DFT results

With transition-state theory on r2SCAN+rVV10, we obtain for the reaction HfCl4 → HfCl3* + Cl* at a full inhibitor layer of (dimethylamino)trimethylsilane (bound by SiMe3(NMe2) → SiC5H14N* + ½ H2; 2.0 per nm²) on W (110), bare (lateral cell area 1.48 nm², under 10 Pa of gas) (remark: not checked against measurements; from a constrained structure, not a true saddle; the inhibitors move aside, over an unknown barrier; the product can fall back, so it assumes a further step that takes 1 s; the rate leaves out the wait in a deeper state, so may be far too fast; the top may be a constrained point on the way into the layer; with estimated vibrations) a log10 of the site-normalized net reaction rate in s⁻¹ at 250 °C, with competing channels neglected of -0.3.

Calculations on H2 adsorbed on a full inhibitor layer of butanoic acid (bound by nPrCOOH → C4H7O* + O* + ½ H2; 3.9 per nm²) on Mo (110), bare (1.54 nm² supercell) with r2SCAN+rVV10 (remark: this method missed its lab check on layers' densities and losses) yield a molecular adsorption energy, E(surface + molecule) − E(surface) − E(molecule) of -0.06 eV.

Calculations on the reaction HfCl4 → HfCl3* + Cl* at a full inhibitor layer of 1,2,4-triazole (bound by triazole + OH* → C2H2N3* + H2O; 4.2 per nm²), less one molecule per cell, on amorphous HfO<sub>2</sub> with 6.7 OH per 100 Å² of surface (1.19 nm² supercell) with optB88-vdW//r2SCAN+rVV10 (remark: not checked against measurements; an unconfirmed saddle; one patch of a glass that a learned potential made) yield a TS energy relative to separated reactants of -0.44 eV, an activation energy from the adsorbed state of 0.99 eV and a change in transition-state energy due to the inhibitor (inhibited − uninhibited, most favorable site on each) of 1.56 eV.

With r2SCAN+rVV10, we obtain for tetrakis(dimethylamido)hafnium adsorbed on a full inhibitor layer of butyltrihydroxysilane (bound by Si(nBu)(OH)3 → SiC4H11O3* + ½ H2; 5.1 per nm²), less one molecule per cell, on Ru (0001), bare (1.57 nm² supercell) (remark: not checked against measurements; the reference layer relaxed to a lower form) a molecular adsorption energy, E(surface + molecule) − E(surface) − E(molecule) of -0.63 eV.

With transition-state theory on optB88-vdW//r2SCAN+rVV10, we obtain for the reaction O-H* + Ru(acac)2(CO)2 → O-Ru(acac)(CO)2* + Hacac (Ru(acac)2(CO)2 = bis(acetylacetonato)dicarbonylruthenium) at a full inhibitor layer of (dimethylamino)trimethylsilane (bound by SiMe3(NMe2) + H* → SiC3H9* + C2H7N; 0.7 per nm²) on methylated amorphous SiO2 (a model of SiOCH), with 2.8 Si-CH3 and 1.4 OH per nm² (1.45 nm² cell, gas at 10 Pa) (remark: not checked against measurements; from a constrained structure, not a true saddle; one patch of a glass that a learned potential made; the slab may have a lower form; the top may be a constrained point on the way into the layer; with estimated vibrations) an Arrhenius activation energy for reaction from the adsorbed state (250 °C) of 1.66 eV, a decadic logarithm of the rate coefficient in s⁻¹ for reaction out of the adsorbed state at 250 °C of -4.3, a log10 of the backward rate constant (s⁻¹) at 250 °C of 9.1 and a log10 of the fraction of impinging molecules that react at 250 °C of -15.0.

With transition-state theory on r2SCAN+rVV10, we obtain for the reaction MoO2Cl2 → MoOCl2* + O* on H/Co(0001) (θ = 1 ML, fcc hollows) (lateral cell area 0.84 nm², under 10 Pa of gas) (remark: this method missed its lab check on sticking probabilities; another reaction may be faster; from a constrained structure, not a true saddle; its electronic state is in doubt; the product can fall back, so it assumes a further step that takes 1 s; with estimated vibrations) a log10 of the site-normalized net reaction rate in s⁻¹ at 150 °C, with competing channels neglected of -34.0, a log10 of the site-normalized net reaction rate in s⁻¹ at 250 °C, with competing channels neglected of -29.9, a log10 of the site-normalized net reaction rate in s⁻¹ at 350 °C, with competing channels neglected of -27.0 and a log10 of the site-normalized net reaction rate in s⁻¹ at 450 °C, with competing channels neglected of -25.0.

Calculations on the reaction [C2H5S2]* + MoCl5 → Cl* + [C2H5S2]MoCl4 at a full inhibitor layer of 1,2-ethanedithiol (bound by ethanedithiol + OH* → C2H5S2* + H2O; 2.7 per nm²) on amorphous Al<sub>2</sub>O<sub>3</sub> with 7.2 OH per 100 Å² of surface (1.11 nm² supercell) with optB88-vdW//r2SCAN+rVV10 (remark: not checked against measurements; an unconfirmed saddle; one patch of a glass that a learned potential made; the slab has a lower form) yield a TS energy relative to separated reactants of -1.24 eV and an activation energy from the adsorbed state of 0.22 eV.

Calculations on the reaction Mo(cht)(CO)2* + H2 → MoH(CO)2(cht·H)* on β-Si3N4(0001) with 6.0 OH and 6.0 NH per nm², carrying the product of Mo(cht)(CO)3 → Mo(cht)(CO)2* + CO (1.50 nm² cell) with r2SCAN+rVV10 (remark: not checked against measurements; an approximate top, which may be no true saddle; the precursor's own reaction is doubtful; the slab has a lower form) yield an activation energy from the adsorbed state of 1.35 eV and a TS energy relative to separated reactants of 1.28 eV.

Calculations on the reaction O-H* + MoO2Cl2 → O-MoO2Cl* + HCl at a full inhibitor layer of aniline (bound by aniline + OH* → C6H6N* + H2O; 3.6 per nm²) on native oxide of Co metal (wurtzite CoO(0001) model, 5.7 bridging OH groups per nm²) (1.40 nm² supercell) with HSE06-D3(BJ)//r2SCAN+rVV10 (remark: not checked against measurements) yield a TS energy relative to separated reactants of -1.17 eV, an activation energy from the adsorbed state of 0.76 eV, a change in transition-state energy due to the inhibitor (inhibited − uninhibited, most favorable site on each) of 0.35 eV, a ΔE<sub>rxn</sub> (separated reactants → adsorbed products) of -1.69 eV and a reaction energy from the separated reactants to the separated products of -1.23 eV.

Calculations on the reaction [C2H5S]* + MoCl5 → Cl* + [C2H5S]MoCl4* at a full inhibitor layer of diethyl disulfide (bound by Et2S2 → 2 C2H5S*; 2.8 per nm²), less one molecule per cell, on TiN (100), bare (1.78 nm² supercell) with optB88-vdW//r2SCAN+rVV10 (remark: not checked against measurements; from a constrained structure, not a true saddle) yield a TS energy relative to separated reactants of -3.34 eV.

Calculations on the reaction Ru(tmm)(CO)3 → Ru(tmm)(CO)2* + CO (Ru(tmm)(CO)3 = tricarbonyl(trimethylenemethane)ruthenium) on H-passivated Si(110) with a single H bonded to every outermost Si atom (lateral cell area 1.25 nm², under 10 Pa of gas) with transition-state theory on optB88-vdW//r2SCAN+rVV10 (remark: not checked against measurements) yield a log10 of the desorption rate constant of the gaseous product in s⁻¹ at 250 °C of 12.5.

Calculations on the reaction Ru(EtCp)* + H2 → RuH* + EtCpH on amorphous MoO3 with 4.1 OH per nm² (a model of molybdenum's native oxide), carrying the product of O-H* + Ru(EtCp)(NC4H4) → O-Ru(EtCp)* + pyrrole (lateral cell area 1.46 nm², under 10 Pa of gas) with transition-state theory on r2SCAN+rVV10 (remark: not checked against measurements; from a constrained structure, not a true saddle; its electronic state is in doubt; one patch of a glass that a learned potential made; the precursor's own reaction is doubtful; with estimated vibrations) yield a log10 of the site-normalized net reaction rate in s⁻¹ at 150 °C, with competing channels neglected of -22.3, a log10 of the site-normalized net reaction rate in s⁻¹ at 250 °C, with competing channels neglected of -16.5, a log10 of the site-normalized net reaction rate in s⁻¹ at 350 °C, with competing channels neglected of -12.6 and a log10 of the site-normalized net reaction rate in s⁻¹ at 450 °C, with competing channels neglected of -9.7.

Calculations on the initial uptake of tetrakis(tert-butoxo)hafnium with no inhibitor on bare Cu(111) vs. bare amorphous Al<sub>2</sub>O<sub>3</sub> (p<sub>precursor</sub> = 10 Pa) with transition-state theory on r2SCAN+rVV10 (no better than guessing on published processes) (remark: this method missed its lab check on sticking probabilities; first steps on ideal surfaces, not a film's selectivity; one patch of a glass that a learned potential made; this approach missed its lab check on selectivity; uptake on bare Al2O3 may be too high) yield a log₁₀ of the Cu(111)-to-bare Al<sub>2</sub>O<sub>3</sub> uptake rate ratio at 150 °C of 0.0 and a log₁₀ of the Cu(111)-to-bare Al<sub>2</sub>O<sub>3</sub> uptake rate ratio at 250 °C of -1.0.

With transition-state theory on rev-vdW-DF2//r2SCAN+rVV10, we obtain for the reaction Ru(dmpd)2 → Ru(dmpd)* + dmpd* (Ru(dmpd)2 = bis(2,4-dimethylpentadienyl)ruthenium) at a full inhibitor layer of butanethiol (bound by BuSH → C4H9S* + ½ H2; 6.1 per nm²), less one molecule per cell, on Cu (111), bare (lateral cell area 1.48 nm², under 10 Pa of gas) (remark: not checked against measurements; a surface atom is drawn up, over an unknown barrier; from a constrained structure, not a true saddle; its electronic state is in doubt; with estimated vibrations) a decadic logarithm of the rate coefficient in s⁻¹ for reaction out of the adsorbed state at 250 °C of -33.1.

With optB88-vdW//r2SCAN+rVV10, we obtain for the reaction O-H* + HfCp(NMe2)3 → O-Hf(C5H5)(NMe2)2* + HNMe2 (HfCp(NMe2)3 = (cyclopentadienyl)tris(dimethylamido)hafnium) on (0001)-oriented hexagonal La<sub>2</sub>O<sub>3</sub> with a hydroxyl-terminated surface carrying 10.0 OH sites per nm² (1.20 nm² supercell) (remark: r2SCAN+rVV10 missed its lab check on barriers; includes a rearrangement of the surface; the slab has a lower form; the surface has many forms, and lower ones may exist) an activation energy from the adsorbed state of 0.28 eV.